Calculations on tetragonal LaNiPN (P4/nmm) with r²SCAN yield a computed band gap of 0.00 eV. Calculations on tetragonal SrMg4Rh2 (P42/mnm) with r²SCAN yield a computed band gap of 0.00 eV. Calculations on rhombohedral BaSc2O(BO3)2 (R32) with r²SCAN yield a computed band gap of 4.64 eV. Calculations on orthorhombic K5BaH7 (Cmcm) with r²SCAN yield a computed band gap of 3.26 eV. Calculations on monoclinic Rb3Fe(PO4)2 (C2/m) with HSE06 yield a computed band gap of 3.44 eV. Calculations on LiGa4I5 (I4) with HSE06 yield a computed band gap of 2.23 eV. With HSE06, we obtain for monoclinic Li3CoFeO5 (C2/m) a computed band gap of 1.70 eV. Calculations on trigonal CsCuIF (P3m1) with r²SCAN+rVV10 yield a computed band gap of 1.83 eV. Calculations on AgCuO2 (P21/c) with HSE06 yield a computed band gap of 0.97 eV. With r²SCAN+rVV10, we obtain for Cs3La2BiTe6 (C2/m) a computed band gap of 2.29 eV. Calculations on triclinic AgPt(PO4)2 (P-1) with HSE06 yield a computed band gap of 0.00 eV. Calculations on rhombohedral Ta2Ru3Ge2 (R3m) with HSE06 yield a computed band gap of 0.90 eV.